{"formula": "AlBNP", "sg": "Pmc21", "xc": "r2SCAN", "bulk modulus B [GPa]": 173}
{"formula": "ZrMoN2", "sg": "P-6m2", "xc": "PET-OMAD-S (machine-learned potential)", "bulk modulus B [GPa]": 277}
{"formula": "LaAuN", "sg": "No. 129", "xc": "HSE06", "bulk modulus B [GPa]": 114}
{"formula": "Sc2Te", "sg": "No. 129", "xc": "HSE03", "remark": "doubtful: it relaxed to a cell whose proportions differ from the given one's by over 8%", "bulk modulus B [GPa]": 28}
{"formula": "InGa2P2As", "sg": "Cm", "xc": "PBEsol", "bulk modulus B [GPa]": 73}
{"formula": "Hg3Zn2Te5", "sg": "No. 119", "xc": "Stillinger-Weber (force field)", "bulk modulus B [GPa]": 46}
{"formula": "CsYSSe", "sg": "No. 160", "xc": "PBEsol", "bulk modulus B [GPa]": 42}
{"formula": "Mg2PdH4", "sg": "I4/mmm", "xc": "HSE06", "bulk modulus B [GPa]": 72}